| Formula | Space group | System | Method | Atomic volume [Å^3/atom] |
|---|---|---|---|---|
| Ti3Cu2 | I4/mmm | at 4 GPa | MACE-MPA-0 (machine-learned potential) | 14.6 |
| AuCuIn4 | I422 | - | r²SCAN+SOC | 20.8 |